Simulation summary

We ran DSH on In2Si2O7 [C2/m] and found that its calculated maximum bandgap in the neighbourhood of the Fermi energy is 6.496 eV and its calculated E_gap (HOMO-LUMO) is 6.496 eV.
We ran MACE-MPA-0 (machine-learned potential) on a neutral vacant Au site (site 2 of 2) in PdAu6Sn [No. 187] (24-atom cell, from the pure elements) and found that its formation enthalpy is 0.34 eV.